DFT results

CaO was studied in r2SCAN, where its electron band mass equals 0.57 m₀. When CaO (phase not stated) is measured, the electron mass is 0.68 m_e (700 to 800 K, polaron, Hall mobility).
Within PBE, FeP2 in Pnnm (on the lattice of RuP2) (remark: doubtful: the gap is so narrow that the bands may be inverted) is found to have an electron band mass of 1.82 m₀.
Within mBJ, O3-NaCoO2 in R-3m (under biaxial strain of -0.5% in the (0001) plane) is found to have an electron band mass of 1.85 m₀.
Within PBE+D3, GaP (remark: doubtful) is found to have an electron band mass of 0.32 m₀. In experiments on it, the electron mass is 0.35 m_e (298 K).